Simulation summary

[HSE06 + one-dimensional multiphonon theory] beta-Si3N4 in P63/m, Sb on N's site, on the N site with 3 Si neighbours at a mean 1.74 Å, net spin 0 μB at charge 0 and 1 μB at charge -1 (remark: it has rearranged away from the named sites; one charge is never the lowest (negative U); the carrier changes its orbital on the way; from an extrapolated curve; near or past the s-wave limit, so it only shows fast capture; such values missed their lab check badly, and real capture can be far faster): direct non-radiative multiphonon capture cross-section for electrons at room temperature, defect initially in charge state 0 = 1.2e-14 cm², direct non-radiative multiphonon capture cross-section for electrons at 150 K, defect initially in charge state 0 = 1.2e-14 cm², direct non-radiative multiphonon capture cross-section for electrons at 450 K, defect initially in charge state 0 = 1.2e-14 cm², direct multiphonon rate coefficient for electron capture at room temperature into the defect with initial charge q = 0 = 1.6e-07 cm³/s, apparent activation energy for thermally activated electron capture, from σn(T) near 300 K, capture at charge 0 = 0.00 eV
[HSE06 + one-dimensional multiphonon theory] monoclinic HfO₂ in P2₁/c, monoclinic, C interstitial defect, net spin 1 μB at charge +1 and 0 μB at charge 0 (remark: the host also self-traps holes; from an extrapolated curve; such values missed their lab check badly, and real capture can be far faster): direct multiphonon hole capture cross-section at room temperature, charge state 0 = 4.9e-24 cm², direct multiphonon hole capture cross-section at 450 K, charge state 0 = 6.2e-23 cm², Cp (300 K, direct multiphonon capture, defect charge q = 0 before capture) = 3.2e-17 cm³/s, activation energy of the hole capture cross section near 300 K for charge state 0 = 0.13 eV
[r2SCAN + one-dimensional multiphonon theory with HSE06 coupling] 4H-SiC, Si vacancy, on the quasi-cubic site of Si, net spin 2 μB at charge -2 and 1 μB at charge -3 (remark: such values missed their lab check badly, and real capture can be far faster): direct non-radiative multiphonon capture cross-section for electrons at room temperature, defect initially in charge state -2 = 1.3e-20 cm²
[r2SCAN + one-dimensional multiphonon theory with HSE06 coupling] HfZrO₄ in Pc, monoclinic, Pt incorporated on the Hf sublattice, net spin 0 μB at charge -2 and 1 μB at charge -3, in a metastable form at charge -2 (remark: it has rearranged away from the named sites; one charge is never the lowest (negative U); the carrier changes its orbital on the way; the host also self-traps holes; other routes probably dominate; such values missed their lab check badly, and real capture can be far faster): direct multiphonon hole capture cross-section at room temperature, charge state -3 = 8.2e-20 cm²
[DD-r2SCAN + one-dimensional multiphonon theory with HSE06 coupling] α-GaN, Ge-H pair (Ge_{Ga}–Hᵢ), net spin 0 μB at charge +2 and 1 μB at charge +1, in a metastable form at charge +2 (remark: one charge is never the lowest (negative U); the pair isn't bound at some charges; from an extrapolated curve; such values missed their lab check badly, and real capture can be far faster): direct non-radiative multiphonon capture cross-section for electrons at room temperature, defect initially in charge state +2 = 1.4e-13 cm²
[r2SCAN + one-dimensional multiphonon theory with HSE06 coupling] α-quartz SiO2 in P3221, P on Si's site, net spin 1 μB at charge 0 and 0 μB at charge -1, in a metastable form at charge -1 (remark: one charge is never the lowest (negative U); other routes probably dominate; such values missed their lab check badly, and real capture can be far faster): direct multiphonon hole capture cross-section at room temperature, charge state -1 = 3.3e-24 cm²
[HSE06 + one-dimensional multiphonon theory] β-Ga₂O₃ in C2/m, monoclinic, N incorporated on the O sublattice, on the O site with 3 Ga neighbours at a mean 1.87 Å, net spin 1 μB at charge 0 and 0 μB at charge -1, in a metastable form at charge -1 (remark: the host also self-traps holes; other routes probably dominate; such values missed their lab check badly, and real capture can be far faster): direct multiphonon hole capture cross-section at room temperature, charge state -1 = 1.3e-21 cm², direct multiphonon hole capture cross-section at 150 K, charge state -1 = 2.9e-22 cm², direct multiphonon hole capture cross-section at 450 K, charge state -1 = 1.2e-20 cm², Cp (300 K, direct multiphonon capture, defect charge q = -1 before capture) = 8.1e-15 cm³/s, activation energy of the hole capture cross section near 300 K for charge state -1 = 0.11 eV
[HISS + one-dimensional multiphonon theory with HSE06 coupling] C in Fd-3m, F on C's site, net spin 2 μB at charge -1 and 1 μB at charge -2 (remark: from an extrapolated curve; such values missed their lab check badly, and real capture can be far faster): direct non-radiative multiphonon capture cross-section for electrons at room temperature, defect initially in charge state -1 = 2e-19 cm²
[HSE06 + one-dimensional multiphonon theory] monoclinic ZrO₂, O vacancy, on the O site with 3 Zr neighbours at a mean 2.09 Å, net spin 0 μB at charge +2 and 1 μB at charge +1 (remark: from an extrapolated curve; near or past the s-wave limit, so it only shows fast capture; such values missed their lab check badly, and real capture can be far faster): direct non-radiative multiphonon capture cross-section for electrons at room temperature, defect initially in charge state +2 = 1.8e-14 cm², direct non-radiative multiphonon capture cross-section for electrons at 150 K, defect initially in charge state +2 = 2.4e-14 cm², direct non-radiative multiphonon capture cross-section for electrons at 450 K, defect initially in charge state +2 = 1.6e-14 cm², direct multiphonon rate coefficient for electron capture at room temperature into the defect with initial charge q = +2 = 1.2e-07 cm³/s, apparent activation energy for thermally activated electron capture, from σn(T) near 300 K, capture at charge +2 = -0.01 eV
[HSE06 + one-dimensional multiphonon theory] diamond cubic Si in Fd-3m, Au on Si's site next to C on Si's site, net spin 1 μB at charge 0 and 2 μB at charge -1 (remark: the spin is unsure; from an extrapolated curve; other routes probably dominate; such values missed their lab check badly, and real capture can be far faster): direct multiphonon hole capture cross-section at room temperature, charge state -1 = 1.9e-20 cm², direct multiphonon hole capture cross-section at 150 K, charge state -1 = 1.3e-22 cm², direct multiphonon hole capture cross-section at 450 K, charge state -1 = 4.9e-19 cm², Cp (300 K, direct multiphonon capture, defect charge q = -1 before capture) = 2.9e-13 cm³/s, activation energy of the hole capture cross section near 300 K for charge state -1 = 0.21 eV
[r2SCAN + one-dimensional multiphonon theory with HSE06 coupling] zincblende GaAs in F4̄3m, cubic, As vacancy, net spin 0 μB at charge +3 and 1 μB at charge +2 (remark: one charge is never the lowest (negative U); one charge would lose its carrier to a band; depends on where the coupling is taken; such values missed their lab check badly, and real capture can be far faster): direct multiphonon hole capture cross-section at room temperature, charge state +2 = 1.2e-20 cm²
[r2SCAN + one-dimensional multiphonon theory with HSE06 coupling] InGaZnO₄ in P2/m, monoclinic, Al-vacancy pair (Al_{Zn}–V_{O}), with its cations ordered, on the O site with 3 In + 1 Zn neighbours at a mean 2.12 Å, net spin 0 μB at charge +3 and 1 μB at charge +2 (remark: one charge is never the lowest (negative U); the pair isn't bound at some charges; the repulsion is overstated; such values missed their lab check badly, and real capture can be far faster): direct multiphonon hole capture cross-section at room temperature, charge state +2 = 6.5e-24 cm²
[HISS + one-dimensional multiphonon theory with HSE06 coupling] alpha-Al2O3 in R-3c, Rh on Al's site, net spin 1 μB at charge +1 and 0 μB at charge 0 (remark: depends on where the coupling is taken; such values missed their lab check badly, and real capture can be far faster): direct multiphonon hole capture cross-section at room temperature, charge state 0 = 7e-18 cm²
[DD-r2SCAN + one-dimensional multiphonon theory with HSE06 coupling] wurtzite AlN in P63mc, interstitial H, net spin 1 μB at charge 0 and 0 μB at charge -1 (remark: one charge is never the lowest (negative U); such values missed their lab check badly, and real capture can be far faster): direct non-radiative multiphonon capture cross-section for electrons at room temperature, defect initially in charge state 0 = 6e-21 cm²
[DD-r2SCAN + one-dimensional multiphonon theory with HSE06 coupling] bixbyite In₂O₃ in Ia3̄, cubic, Cr incorporated on the In sublattice, on the In site with 6 O neighbours at a mean 2.19 Å, net spin 2 μB at charge +1 and 3 μB at charge 0, in a metastable form at charge 0 (remark: other routes probably dominate; such values missed their lab check badly, and real capture can be far faster): direct non-radiative multiphonon capture cross-section for electrons at room temperature, defect initially in charge state +1 = 5.5e-18 cm²